La3Au4Si4 [Immm, No. 71] | r²SCAN, at 300 K with vibrations | equilibrium volume at 300 K (r2SCAN + phonons): 21.88 Å3/atom
yttrium iodide [R-3, No. 148] | r²SCAN+rVV10 | ρ_calc: 4.62 g/cm³ | E_hull (compound itself excluded from the hull): -213 meV atom⁻¹ | cohesive energy of the solid: 3.80 eV/atom [observed: density = 4.62 g/cm³ (trigonal), cohesive energy = 3.46 eV per atom (heats of formation)]
C15 ScIr2 [Fd-3m] | r2SCAN | ρ_calc: 14.32 g/cm³ | E_hull (compound itself excluded from the hull): 37 meV atom⁻¹ | cohesive energy of the solid: 6.90 eV/atom | DOS at EF: 0.61 per eV per atom
VCr2Si6 [Immm, No. 71] | PBE | V/N: 12.2 Å3/atom